Si(001)–SiO2 interface model 4, Si atom (bonded to 4 O at 1.60 to 1.62 Å; 6.0 Å into the amorphous SiO2 from the interface) in a stack; r²SCAN ΔSCF on HSE06 geometries (remark: atoms' shifts narrowly missed their lab check; one small model of the interface; the frozen core made Si's shifts 12% too large in test molecules; includes this model's interface dipole); Si 2p core-level shift with respect to the mean binding energy in the silicon interior 4.06 eV
c-Si, Mg_i center, charge +2, atom: Si with 4 Si at 2.34 to 2.44 Å and 1 Mg at 2.50 Å, 2.5 Å from the defect; HSE06 ΔSCF on r²SCAN geometries (remark: such values missed their lab check; one k-point can split like atoms by about 0.3 eV; the frozen core may make Si's shifts 10 to 20% too large); ΔE_B(Si 2p) relative to the perfect crystal 1.02 eV
SiO2 on 4H-SiC(0001) and (000-1) (model 3), Si atom (bonded to 1 H at 1.48 Å and 3 C at 1.89 to 1.91 Å; 0.6 Å into the 4H-SiC from the interface at the Si face (0001) of 4H-SiC) in a stack; HSE06 ΔSCF (remark: atoms' shifts narrowly missed their lab check; one small model of the interface; the frozen core made Si's shifts 12% too large in test molecules); E_B − ⟨E_B⟩ for Si 2p (average taken inside the 4H-SiC) -0.06 eV